Simulation summary

non-crystalline Ga-Zn oxide of metal composition Ga:Zn = 1:5, O atom (bonded to 4 Zn; 2.70 Å from the defect) at an O vacancy holding two H (charge 0; as two H on metals; the missing O was bonded to 4 Zn; nearest metals Zn at 1.7 Å, Zn at 1.8 Å, Zn at 2.8 Å, Zn at 2.9 Å and Zn at 3.7 Å) | LAK on r²SCAN geometries (remark: such values missed their lab check; a learned potential made the glass) | ¹⁷O QCC (C_Q) 1.30 MHz
aqueous oxidation of the Si-H bond of Si(OSiH3)3-H (a cluster model of silicon's native oxide) by peracetic acid, explicit solvation by 3 extra waters, 1 molar etchant, oxidation in more than one elementary step | ωB97M-V/C-PCM//B3LYP-D4 (remark: this method missed its lab check; in ωB97M-V/SMD it lies below a neighboring minimum, so is no barrier from that side) | ΔG at 25 °C from the separated reactants to the first transition state (Si–O bond formation with hydrogen transfer) 82.7 kJ mol⁻¹
Al substituting for Ni at the coincidence interface of NiAl(110) with two sheets of graphene, one antisite atom per 1.04 nm², matched at 9:20 surface cells, rotated by 30°, graphene strained by 0.8% and -1.2% | r²SCAN+rVV10 (remark: not checked against measurements; an idealized interface, with no sites tried inside the graphene) | impurity segregation energy at the most favourable site with respect to a substitutional lattice site in bulk NiAl (negative = exothermic) -1.27 eV
bilayer of a-Al2O3 on top of a-InGaZnO4, O atom (bonded to 1 Ga at 1.83 Å, 1 Zn at 2.04 Å and 1 In at 2.09 Å; 4.9 Å into the amorphous InGaZnO4 from the interface) in a stack | PBEsol ΔSCF on HSE06 geometries (remark: atoms' shifts narrowly missed their lab check; one small model of the interface) | oxygen 1s binding energy minus its average over the interior of the amorphous InGaZnO4 layer -0.38 eV | initial-state component of the oxygen 1s chemical shift from the mean peak position inside the amorphous InGaZnO4 -0.48 eV | core-hole screening contribution to the O 1s shift with respect to the average line in the interior of the amorphous InGaZnO4 0.10 eV